monoclinic zirconia (P2₁/c, no. 14), substitutional Y on the Zr site next to substitutional F on the O site, charge +1, spin 1/2, on the O site with 3 Zr at a mean 2.09 Å, about C1 symmetry, nucleus: O with 3 Zr at 2.07 to 2.18 Å, 2.59 Å from the atom with the most spin / r2SCAN on HSE06 geometries (remark: in a test radical the isotropic part was over 25% off the all-electron value) / Fermi contact hyperfine coupling a_iso of ¹⁷O: -26.2 MHz / anisotropic ¹⁷O hyperfine coupling constant b (A∥ = a + 2b): -24.3 MHz
polar orthorhombic hafnium oxide (Pca2₁, no. 29), substitutional Si on the Hf site next to substitutional C on the O site, charge -1, spin 1/2, on the O site with 4 Hf at a mean 2.18 Å, about C1 symmetry, nucleus: O with 4 Hf at 2.11 to 2.29 Å, 2.75 Å from the atom with the most spin / DD-PBE0 on HSE06 geometries (remark: this charge is never the stable one; the electron may be partly the host's own) / Fermi contact hyperfine coupling a_iso of ¹⁷O: -12.8 MHz / anisotropic ¹⁷O hyperfine coupling constant b (A∥ = a + 2b): -4.64 MHz / Voronoi atomic spin population ρ: 0.034 electrons
corundum (alumina), substitutional Zr on the Al site next to substitutional Zn on the Al site, charge -1, spin 1/2, about C1 symmetry, nucleus: O with 3 Al at 1.82 to 1.94 Å and 1 Zr at 2.09 Å, 2.09 Å from the atom with the most spin / HSE06 / Fermi contact hyperfine coupling a_iso of ¹⁷O: 1.58 MHz / anisotropic ¹⁷O hyperfine coupling constant b (A∥ = a + 2b): -5.08 MHz / e²qQ/h for ¹⁷O: -2.70 MHz / EFG asymmetry parameter η: 0.85 / Voronoi atomic spin population ρ: 0.061 electrons / local p-channel spin population (PAW-sphere projection): 0.012 electrons
monoclinic gallium oxide, O interstitial next to substitutional Ge on the Ga site, charge 0, spin 1/2, on the Ga site with 4 O at a mean 1.84 Å, about C1 symmetry, nucleus: O with 1 Ge at 1.80 Å and 2 Ga at 1.92 to 1.94 Å, 2.47 Å from the atom with the most spin / r2SCAN on HSE06 geometries (remark: this charge is never the stable one; in a test radical the isotropic part was over 25% off the all-electron value) / Fermi contact hyperfine coupling a_iso of ¹⁷O: -10.9 MHz / anisotropic ¹⁷O hyperfine coupling constant b (A∥ = a + 2b): -5.53 MHz